[r2SCAN+rVV10] single Cu adatom on the Mo_0.75Au_0.25 top layer of Mo(110) (remark: the added element's arrangement is assumed): d_min(adatom–Mo) at the saddle point of the lowest-energy hopping path = 2.42 Å, zTS − z_top(clean) for the lowest-barrier hop = 1.72 Å, q_Bader(TS), lowest-barrier hop = -0.01 e, unsigned Hirshfeld spin moment of the adatom in the transition state for the easiest hop = 0.00 μ_B